DFT results

| formula | symmetry | case | method | formation enthalpy [eV atom⁻¹] |
|---|---|---|---|---|
| ordered Cd0.5Zn0.5S | P3m1 | P3m1 ordered phase, 38% dissimilar pairs | GGA-PBEsol | -0.69 |
| AlGa2As3 | P-4m2 | P-4m2 ordered phase, 22% dissimilar pairs | GGA-PBEsol | -0.35 |